DFT results

- Ta4Mo (space group R-3m): DFT (PBEsol) lowest zone-center optical phonon frequency (negative if imaginary) 126.2 cm^-1
- RuAsSe (space group P21/c): DFT (PBEsol) lowest zone-center optical phonon frequency (negative if imaginary) 115.0 cm^-1
- Cd3Zn3S5Se (space group P3m1), in the unit cell of Mg3Zn3S5Se: DFT (PBEsol) lowest zone-center optical phonon frequency (negative if imaginary) 24.05 cm^-1
- Ti6PdCd (space group Pm-3): HSE06 hybrid DFT lowest zone-center optical phonon frequency (negative if imaginary) 127.3 cm^-1
- CuIr3 (space group Cmmm), -2.4% [100] uniaxial strain: PET-OMat-S (machine-learned potential) lowest zone-center optical phonon frequency (negative if imaginary) 57.72 cm^-1
- NbSe2 (space group P63/mmc): rVV10 lowest zone-center optical phonon frequency (negative if imaginary) 18.95 cm^-1
- AsFCl2 (space group Cm): HSE06+D3(BJ) (remark: doubtful: it relaxed to a cell whose proportions differ from the given one's by over 8%) lowest zone-center optical phonon frequency (negative if imaginary) 56.03 cm^-1
- YMn2SiP (space group I4mm): MACE-MPA-0 (machine-learned potential) lowest zone-center optical phonon frequency (negative if imaginary) 143.3 cm^-1
- HgPb3S2Se2 (space group Pmm2): BEEF-vdW lowest zone-center optical phonon frequency (negative if imaginary) -45.45 cm^-1
- In3AlP4 (space group Pm): DFT (PBEsol) lowest zone-center optical phonon frequency (negative if imaginary) 51.23 cm^-1
- AuZn (space group P-6m2): HSE06 hybrid DFT lowest zone-center optical phonon frequency (negative if imaginary) 141.1 cm^-1
- VZn2Al (space group P4/mmm), in the unit cell of NbZn2Al: PET-OMAD-S (machine-learned potential) lowest zone-center optical phonon frequency (negative if imaginary) 144.3 cm^-1
- Be2AuGaSe4 (space group I-42m): PBEsol+D3(BJ) lowest zone-center optical phonon frequency (negative if imaginary) 41.92 cm^-1
- IrAg7 (space group Fm-3m), +3% biaxial strain in the (001) plane: DFT-LDA lowest zone-center optical phonon frequency (negative if imaginary) 60.82 cm^-1
- Au2In3 (space group P-3m1): MACE-MPA-0 (machine-learned potential) lowest zone-center optical phonon frequency (negative if imaginary) 30.98 cm^-1
- SrZrF6 (space group Fm-3m): PET-MAD-S 1.6 (machine-learned potential) lowest zone-center optical phonon frequency (negative if imaginary) 20.40 cm^-1
- Cd2SnSiAs4 (space group I-42m): DFT-LDA lowest zone-center optical phonon frequency (negative if imaginary) 47.11 cm^-1
- Mg3Y2La (space group P4/mmm): DFT (PBEsol) lowest zone-center optical phonon frequency (negative if imaginary) 73.71 cm^-1
- MgHg2ZnS4 (space group R3m): HSE06 hybrid DFT lowest zone-center optical phonon frequency (negative if imaginary) 24.85 cm^-1
- Cd5MgSTe5 (space group P3m1): PET-OMat-S (machine-learned potential) lowest zone-center optical phonon frequency (negative if imaginary) 18.83 cm^-1, directionally averaged lattice thermal conductivity κL at 300 K 2.561 W/m-K, phonon thermal conductivity perpendicular to the c-axis at 300 K 2.709 W/m-K, κL,c(300 K) 2.265 W/m-K, isotropic average of the lattice thermal conductivity tensor at 300 K in the absence of isotopic disorder 2.591 W/m-K
- Sr2IBr3 (space group P-4m2): MACE-MPA-0 (machine-learned potential) lowest zone-center optical phonon frequency (negative if imaginary) 22.03 cm^-1
- Hf4CN2 (space group I-4m2): DFT (PBEsol) lowest zone-center optical phonon frequency (negative if imaginary) 129.3 cm^-1
- Nb5TaSn2 (space group P-4m2): PET-OMAD-S (machine-learned potential) lowest zone-center optical phonon frequency (negative if imaginary) 82.48 cm^-1
- Mg2HgCd2S5 (space group I-4m2), at a pressure of 1.5 GPa: DFT (PBEsol) lowest zone-center optical phonon frequency (negative if imaginary) 26.67 cm^-1